Computed values

When Co vacancy in CoBO3 (space group R-3c) is calculated with r²SCAN with HSE06 band edges (remark: further charges may be stable), the no. of unpaired electrons for defect charge 0 is 3, the no. of unpaired electrons for defect charge -1 is 2, the no. of unpaired electrons for defect charge -2 is 1 and the no. of unpaired electrons for defect charge -3 is 0.00.
We ran r²SCAN+rVV10 with HSE06 band edges on the point defect V_Au in Ag1 Au1 Cl4 (space group C2/c) (remark: further charges may be stable) and found that its no. of unpaired electrons for defect charge +1 is 0.00, its no. of unpaired electrons for defect charge 0 is 1 and its no. of unpaired electrons for defect charge -1 is 2.
We ran r²SCAN with HSE06 band edges on the point defect Li_K in F6 Ga1 K2 Li1 (space group Fm-3m) and found that its no. of unpaired electrons for defect charge +1 is 1, its no. of unpaired electrons for defect charge 0 is 0.00 and its no. of unpaired electrons for defect charge -2 is 0.00.
We ran r²SCAN with HSE06 band edges on the point defect V_Ba in Ba3 Ca2 N6 Si2 (space group C2/c) (site 8f at 0.06 0.24 0.99) (remark: further charges may be stable) and found that its no. of unpaired electrons for defect charge -1 is 1 and its no. of unpaired electrons for defect charge -2 is 0.00.
When the point defect O_i in K1 O2 Sc1 (space group R-3m) is calculated with r²SCAN with HSE06 band edges (remark: further charges may be stable), the no. of unpaired electrons for defect charge +1 is 1, the no. of unpaired electrons for defect charge 0 is 0.00 and the no. of unpaired electrons for defect charge -2 is 0.00.
When the point defect Zr_Bi in Bi1 O6 Sb1 Sn1 (space group P-31c) is calculated with r²SCAN with HSE06 band edges, the no. of unpaired electrons for defect charge +1 is 0.00, the no. of unpaired electrons for defect charge 0 is 1 and the no. of unpaired electrons for defect charge -1 is 0.00.
We ran r²SCAN with HSE06 band edges on the point defect V_O in Ca1 In2 O4 (space group Fd-3m) (remark: further charges may be stable) and found that its no. of unpaired electrons for defect charge +2 is 0.00, its no. of unpaired electrons for defect charge +1 is 1 and its no. of unpaired electrons for defect charge 0 is 0.00.
We ran r²SCAN with HSE06 band edges on the point defect N_O in Ba2 In1 O6 Ta1 (space group Fm-3m) and found that its no. of unpaired electrons for defect charge +3 is 2, its no. of unpaired electrons for defect charge +2 is 1, its no. of unpaired electrons for defect charge +1 is 2, its no. of unpaired electrons for defect charge 0 is 1 and its no. of unpaired electrons for defect charge -1 is 0.00.
We ran r²SCAN with HSE06 band edges on the point defect Mg_In in hexagonal InGaO3 and found that its no. of unpaired electrons for defect charge +2 is 1, its no. of unpaired electrons for defect charge +1 is 0.00, its no. of unpaired electrons for defect charge 0 is 1 and its no. of unpaired electrons for defect charge -1 is 0.00.
When the point defect Y_V in O4 V1 Y1 (space group I41/amd) is calculated with r²SCAN with HSE06 band edges, the no. of unpaired electrons for defect charge +4 is 0.00, the no. of unpaired electrons for defect charge +2 is 2, the no. of unpaired electrons for defect charge +1 is 1, the no. of unpaired electrons for defect charge 0 is 0.00 and the no. of unpaired electrons for defect charge -2 is 0.00.
When the point defect Li_Ca in C12H16CaK2N12O16 (space group C2/m) is calculated with r²SCAN+rVV10 with HSE06 band edges (remark: further charges may be stable), the no. of unpaired electrons for defect charge 0 is 1 and the no. of unpaired electrons for defect charge -1 is 0.00.
We ran r²SCAN with HSE06 band edges on the point defect V_Na in As1 Cd2 Na3 O6 (space group C2/m) (site 4g at 0 0.34 0) (remark: further charges may be stable) and found that its no. of unpaired electrons for defect charge 0 is 1 and its no. of unpaired electrons for defect charge -1 is 0.00.
We ran r²SCAN with HSE06 band edges on the point defect S_In in orthorhombic AgInS2 (remark: further charges may be stable) and found that its no. of unpaired electrons for defect charge +1 is 0.00, its no. of unpaired electrons for defect charge 0 is 1 and its no. of unpaired electrons for defect charge -1 is 0.00.
When the point defect N_S in Mg1 S1 Se1 Zn1 (space group R3m) is calculated with r²SCAN with HSE06 band edges (remark: further charges may be stable), the no. of unpaired electrons for defect charge 0 is 1 and the no. of unpaired electrons for defect charge -1 is 0.00.
When the point defect Cl_O in O3 Pb2 (space group P21/c) (site 4e at 0.37 0.13 0.76) is calculated with r²SCAN with HSE06 band edges, the no. of unpaired electrons for defect charge +1 is 0.00, the no. of unpaired electrons for defect charge 0 is 1 and the no. of unpaired electrons for defect charge -1 is 0.00.
When the point defect O_i in O3 Pd1 Se1 (space group P21/m) is calculated with r²SCAN+rVV10 with HSE06 band edges (remark: further charges may be stable), the no. of unpaired electrons for defect charge -1 is 1 and the no. of unpaired electrons for defect charge -2 is 0.00.
When the point defect V_O in O8 Si1 Sn6 (space group F-43m) (site 16e at 0.9 0.9 0.9) is calculated with r²SCAN with HSE06 band edges (remark: further charges may be stable; The perfect crystal gains by a distortion that a defect or a carrier set off in another calculation, so it is probably unstable at 0 K, and these numbers are for the undistorted form), the no. of unpaired electrons for defect charge +2 is 0.00, the no. of unpaired electrons for defect charge +1 is 1, the no. of unpaired electrons for defect charge 0 is 0.00 and the no. of unpaired electrons for defect charge -2 is 0.00.
When the point defect Al_Si in Be1 N4 Si2 Zn1 (space group I-4) (site 2d at 0 0.5 0.75) is calculated with r²SCAN with HSE06 band edges (remark: further charges may be stable), the no. of unpaired electrons for defect charge 0 is 1 and the no. of unpaired electrons for defect charge -1 is 0.00.
We ran r²SCAN+rVV10 with HSE06 band edges on Te vacancy in Ag2In2TeSe3 (space group C2) (remark: further charges may be stable) and found that its no. of unpaired electrons for defect charge +2 is 0.00, its no. of unpaired electrons for defect charge 0 is 0.00 and its no. of unpaired electrons for defect charge -1 is 1.
When the point defect N_Se in Ca1 Se1 Sr1 Te1 (space group R3m) is calculated with r²SCAN+rVV10 with HSE06 band edges (remark: further charges may be stable), the no. of unpaired electrons for defect charge 0 is 1 and the no. of unpaired electrons for defect charge -1 is 0.00.
We ran r²SCAN+rVV10 with HSE06 band edges on the point defect V_Te in ordered Mg0.5Cd0.5Te (space group R3m) (site 3a at 0 0 0.88) and found that its no. of unpaired electrons for defect charge +2 is 0.00, its no. of unpaired electrons for defect charge 0 is 0.00, its no. of unpaired electrons for defect charge -1 is 1 and its no. of unpaired electrons for defect charge -2 is 0.00.
We ran r²SCAN with HSE06 band edges on the point defect La_Ba in Ba2 C6 Ca1 N6 O6 (space group R-3) (remark: further charges may be stable) and found that its no. of unpaired electrons for defect charge +1 is 0.00 and its no. of unpaired electrons for defect charge 0 is 1.
When Mg on Al's site in beta-Al2TiO5 (space group Cmcm) is calculated with r²SCAN with HSE06 band edges, the no. of unpaired electrons for defect charge +2 is 1, the no. of unpaired electrons for defect charge +1 is 0.00, the no. of unpaired electrons for defect charge 0 is 1 and the no. of unpaired electrons for defect charge -1 is 0.00.
We ran r²SCAN+rVV10 with HSE06 band edges on La on Ra's site in Ra2SrSe3 (space group P-3m1) (remark: further charges may be stable) and found that its no. of unpaired electrons for defect charge +1 is 0.00 and its no. of unpaired electrons for defect charge 0 is 1.